Simulation summary

DFT-PBEsol predicts that substitutional Nb on the Sn site in kesterite-type Cu$_2$ZnSnS$_4$ (on 1 of 4 sublattice sites) (remark: doubtful: the moment doesn't fit the electron count, so bands are partly filled on this k-mesh) has a calculated widest gap near the Fermi level of 0.396 eV and a calculated gap between filled and empty levels of 0.000 eV.

RPBE gives substitutional C on the N site (site 4 of 4) in hexagonal Hf$_7$ZrN$_8$ in P$\bar{6}$m2 (4.17% C-doped) a density of states within about 0.4 eV of the Fermi level of 0.237 states/eV per atom.

DFT-PBE predicts that the (11-20) surface of Al3B2P2As3 in R3m (7.5 Å film) has an electron affinity of 4.4 eV.

DFT-PBE predicts that monoclinic TiGe$_2$O$_6$(001) in C2 (17.6 Å slab) has an electron affinity of 4.2 eV.

DFT-PBE predicts that trigonal RuWN$_2$(11$\bar{2}$0) in P3m1 (8.5 Å slab) has a work function of 4.6 eV.

DFT-PBE predicts that a neutral Cu interstitial defect in CuPt-ordered Ga$_2$PAs (28-atom host supercell, chemical potentials taken from the elemental phases) (remark: doubtful: it includes the strain energy of another functional's geometry) has a formation energy of 2.3 eV.

DFT-PBE predicts that the (001) surface of rock-salt TaC in Fm-3m (6.7 Å film) (remark: doubtful: it includes the strain energy of another functional's geometry) has a surface energy of 1.5 J/m2. Measurements on TaC (phase not stated) find a mean surface energy of 1.29 J/m² (1373 K).

DFT-PBE gives the (11-20) surface of NiCoO2 in R-3m (8.3 Å film) (remark: doubtful: it includes the strain energy of another functional's geometry) a surface energy of 1.3 J/m2.

DFT (LDA) gives the (010) surface of InI in Cmcm (12.4 Å film) an electron affinity of 3.5 eV.

DFT-r2SCAN predicts that the (001) surface of Sn in Cmce (9.7 Å film) (remark: doubtful: it includes the strain energy of another functional's geometry) has a surface energy of 0.3 J/m2. In the lab, Sn (I41/amd) shows a mean surface energy of 0.68 J/m² (at the melting point).

optB88-vdW predicts that the (001) surface of CsI3 in Pnma (10.1 Å film) has an ionization potential of 6.1 eV.

DFT-r2SCAN predicts that the (11-20) surface of In2GaPAs2 in P3m1 (8.4 Å film) (remark: doubtful: it includes the strain energy of another functional's geometry) has a surface energy of 0.6 J/m2.

rVV10 gives substitutional Sb on the Si site in hexagonal SiO$_2$ in P6$_3$22 (25% Sb-doped) a net spin moment of the cell of 0.982 μB and a largest spin moment on one atom of 0.226 μB.

PBE+D3(BJ) gives rhombohedral KRbSn$_2$O$_3$ in R$\bar{3}$m a volume of 22 Å³/atom.

DFT-PBEsol gives orthorhombic Li$_2$PdO$_2$(010) in Immm (7.6 Å slab) an ionization potential of 4.2 eV.

PBEsol+D3(BJ) gives a 2D sheet of monoclinic BiInTe$_3$ in C2/m (2-layer slab) (remark: doubtful: it includes the strain energy of another functional's geometry) a cleavage energy of 0.8 J/m2.

DFT (LDA) predicts that the (11-20) surface of Mg3ZnO4 in R-3m (6.0 Å film) has an electron affinity of 3.8 eV.

DFT-r2SCAN predicts that monoclinic NiFe(100) in C2 (4.0 Å slab) (remark: doubtful: it includes the strain energy of another functional's geometry) has a surface energy of 2.1 J/m2.

DFT-PBE gives monoclinic GaAlSb$_2$(010) in Cm (11.0 Å slab) an ionization potential of 4.7 eV.

DFT-PBEsol predicts that orthorhombic CoPd$_2$Ni(110) in Pmm2 (4.3 Å slab) has a calculated band gap of 0.0 eV.

MS2 gives GaP(110) (11.7 Å slab) (remark: doubtful: it includes the strain energy of another functional's geometry) a surface energy of 0.9 J/m2. Experimentally, it has a surface energy of 1.5 J/m² (single crystal, (110) face, indentation bend fracture).

DFT (LDA) gives SnSSe in P21/m (remark: doubtful: it includes the strain energy of another functional's geometry) a formation energy of -0.4 eV/atom.

PBE+D3(BJ) gives a 2D sheet of monoclinic Bi$_3$SbSe$_2$Te$_4$ in Pm (number of layers: 1) (remark: doubtful) an ionization potential of 5.2 eV.

DFT-PBEsol gives a 2D sheet of Zr$_8$S$_8$Te$_3$Se$_5$ an ionization potential of 5.1 eV.